Compound  Space group  Case  Theory  Remark  ΔEf [eV]
Si₄Ge₃C  P4̄3m  neutral point defect C_Ge, vs. pure elements, 32 atoms/cell  GGA-PBE  -  0.82
β-GaN  -  neutral point defect V_Ga, N-rich case, periodic cell with 32 atoms  GGA-PBEsol  -  6.36
Li₃As  Fm3̄m  neutral point defect V_Li (next to 4 As and 4 Li), Li-rich case, periodic cell with 64 atoms  DFT-LDA  doubtful: it includes the strain energy of another functional's geometry  0.70
ZrWN₂  P6̄m2  neutral point defect V_N (next to 3 W and 2 Zr), vs. pure elements, 32 atoms/cell  PET-MAD-S 1.6 (machine-learned potential)  -  1.57
Mo₃CrN₄  P3̄m1  neutral point defect Nᵢ, vs. pure elements, 32 atoms/cell  GGA-PBE  doubtful  2.38
GaAl2BN4  Fmm2  neutral B-on-Ga antisite, 32-atom cell, from the pure elements  PBE+D3  doubtful: it includes the strain energy of another functional's geometry  -0.32
Mg₂CdZnO₄  P4/mmm  neutral point defect Mg_Cd, vs. pure elements, 32 atoms/cell  PBE+D4  -  -4.56
YGa₂  P6/mmm  neutral point defect Ga_Y, Ga-rich case, periodic cell with 24 atoms  GGA-PBE  -  1.31